Computed values

1. Ag4Hg2Ge2TeS3Se4 (No. 1): PET-OMat-S+D3(BJ) (machine-learned potential) isotropic shear modulus μ (Hill approximation) 12.88 GPa, Hill-averaged Young's modulus 35.28 GPa, largest normal-mode wavenumber at the simulation cell's Brillouin-zone center 352.6 cm⁻¹, enthalpy of mixing ΔH_mix from the C2 end members Ag2HgGeS2Se2 and Ag2HgGeTe2Se2 8.632 meV per atom, Poisson's ratio from the Hill-averaged bulk and shear moduli 0.369, polycrystalline longitudinal sound velocity 3.159 km s⁻¹
2. Ir2Co3Rh (No. 25): PBEsol DOS within ~0.4 eV of E_F 1.370 states/eV per atom, DOS spin polarization near E_F -12.65 %, largest atomic spin magnetic moment 1.575 Bohr magnetons
3. Nb3WMo2 (Cm), (010) surface, 9.6 Å film: HISS (remark: doubtful: it includes the strain energy of another functional's geometry) γ_surf 3.6 J/m2
4. MoSCl3 (No. 2), arsenic-on-sulfur substitution (As_{S}), 1/8 substitution: HSE06+D3(BJ) (remark: doubtful) theoretical max. energy gap near E_F 1.502 eV